tetragonal PaCoRuSi2 [I-4m2] by DFT (r2SCAN) -> energy of formation -0.77 eV/atom
tetragonal Ba2PaS6 [I-4m2] by DFT (r2SCAN) -> energy of formation -1.78 eV/atom
rhombohedral NaLaTe2 [R-3m] by hybrid DFT (HSE06) -> energy of formation -1.62 eV/atom
monoclinic PtGe2Se4 [P2/m] by DFT (r2SCAN) -> energy of formation -0.35 eV/atom
wurtzite beryllium monosulfide by hybrid DFT (HSE06) -> energy of formation -1.19 eV/atom; vs measured: BeS (zincblende, F-43m): formation enthalpy = -56 kcal/mol (298.15 K, solution calorimetry)
cubic LiMgCdIn [F-43m] by DFT (r2SCAN) -> energy of formation -0.18 eV/atom
monoclinic Na2Zr5Se8 [C2/m] by DFT (r2SCAN) -> energy of formation -1.48 eV/atom
orthorhombic AuSH [Aem2] by r²SCAN+D4 -> energy of formation -0.14 eV/atom
Al2I3Br3 [P31m] by rev-vdW-DF2 -> energy of formation -0.85 eV/atom
orthorhombic Li2Pt3Al6 [Immm] by DFT (r2SCAN) -> energy of formation -0.93 eV/atom
tetragonal lanthanum copper oxyselenide [P4/nmm] by HSE06+D3 -> energy of formation -2.26 eV/atom
rhombohedral ordered LiBr0.75Cl0.25 [R-3m] by r²SCAN+rVV10 -> energy of formation -1.83 eV/atom
KNi3Pb5 [P6/mmm] by DFT (r2SCAN) -> energy of formation -0.03 eV/atom
tetragonal sodium tetrahydroaluminate [I-4] by DFT (r2SCAN) -> energy of formation -0.16 eV/atom; vs measured: NaAlH4 (I41/a): formation enthalpy = -115.5 kJ/mol (298 K)
tetragonal AcRhC [P42/mmc] by DFT-PBEsol -> energy of formation -0.24 eV/atom
hexagonal YPt3H4 [P63/mmc] by DFT (r2SCAN) -> energy of formation -0.44 eV/atom
tetragonal GdMo2Al4 [I4/mmm] by DFT (r2SCAN) -> energy of formation -0.40 eV/atom
orthorhombic BeInPO4 [Pna21] by r²SCAN+rVV10 -> energy of formation -2.37 eV/atom
tetragonal KAg2PS4 [I-42m] by DFT (r2SCAN) -> energy of formation -0.59 eV/atom
tetragonal Mg4AgAu2Bi [P4/mmm] by DFT (r2SCAN) -> energy of formation -0.38 eV/atom
MoTe3SeI [P-1] by rev-vdW-DF2 -> energy of formation -0.21 eV/atom
Mo2B3 [P63/mmc] by DFT (r2SCAN) -> energy of formation -0.17 eV/atom
orthorhombic NaTlO [Pnma] by r²SCAN+rVV10 -> energy of formation -1.10 eV/atom
cubic ScHfIr2 [Fm-3m] by DFT (r2SCAN) -> energy of formation -1.04 eV/atom
chalcopyrite cadmium silicon diarsenide by r²SCAN+rVV10 -> energy of formation -0.19 eV/atom; vs measured: formation enthalpy = -74.5 kJ/mol
monoclinic dilanthanum tricarbide [C2/m] by r²SCAN+rVV10 -> energy of formation -0.31 eV/atom
rhombohedral ZrICl [R3m] by HSE06+D3 -> energy of formation -1.43 eV/atom
CaPt [Pm-3m] by DFT (r2SCAN) -> energy of formation -0.92 eV/atom
tetragonal CaMg4Tl2Ge [P4/mmm] by DFT (r2SCAN) -> energy of formation -0.26 eV/atom
Rh3Pb2Se2 [R-3m] by DFT (r2SCAN) -> energy of formation -0.39 eV/atom
spinel trihafnium tetranitride by DFT (r2SCAN) -> energy of formation -1.86 eV/atom
CuTeSCl [P21/c] by r²SCAN+rVV10 -> energy of formation -0.40 eV/atom